First-principles data

## CdNpO2(TeO3)2 in C2/m
r2SCAN+rVV10 shifted to the HSE06 gap results
index of refraction at 589 nm along a principal axis tilted 53° from a: 1.94
refractive index at 589 nm for light polarized along b: 2.04
refractive index n for 589 nm light polarised at 33° to the c axis: 2.13

## K2HgUCl6 in R3
r2SCAN+U results
on-site magnetic moment m_U: 1.86 Bohr magnetons